ZrO2(001) (monoclinic, fluorinated, bridging F: 7.5 nm⁻²), surface Zr atom (bonded to 4 O and 2 F; 1.1 Å below the surface's top heavy atom; one of 4 alike) by r2SCAN on r2SCAN+rVV10 geometries → Q_Bader of Zr (ground state) 2.66 e, atoms-in-molecules (AIM) charge on Zr with the core vacancy present and its charge counted 2.74 e